SCAN run on O9 Re1 W2 in P-3m1, -1% uniaxial strain along [11-20] finished: cell volume per atom = 13 Å3/atom
PET-OMat-S (machine-learned potential) run on Ir1 Ni2 Pd1 Si4 in Pm, +1% biaxial strain in the (010) plane finished: cell volume per atom = 14 Å3/atom